r2SCAN-D4//ωB97X-D3(BJ) gives the gas-phase dissociative electron attachment e⁻ + Fe(OH)2 → Fe(OH) + OH⁻ (remark: not checked against measurements; a ground state's spin is unsure) a thermodynamic threshold (T = 0 K) of 2.91 eV.